First-principles data

At the r²SCAN level, W2MoCo2Ni7 (C2/m) shows a shortest center-to-vertex distance in the W coordination polyhedron of 2.457 Å and a distance from tungsten to the furthest atom in its first coordination sphere of 2.659 Å.
At the r²SCAN level, monoclinic W8NbTa2 (C2/m, #12) shows a shortest center-to-vertex distance in the W coordination polyhedron of 2.749 Å and a distance from tungsten to the furthest atom in its first coordination sphere of 2.797 Å.
At the r²SCAN level, Ca3WO6 (P21/c) shows a shortest center-to-vertex distance in the W coordination polyhedron of 1.922 Å and a distance from tungsten to the furthest atom in its first coordination sphere of 1.942 Å.
According to r²SCAN, monoclinic WPO4F (C2/c, #15) has a shortest center-to-vertex distance in the W coordination polyhedron of 1.993 Å and a distance from tungsten to the furthest atom in its first coordination sphere of 2.004 Å.
At the r2SCAN+rVV10 level, ZrWS3Se (Pm) shows a shortest center-to-vertex distance in the W coordination polyhedron of 2.440 Å and a distance from tungsten to the furthest atom in its first coordination sphere of 2.558 Å.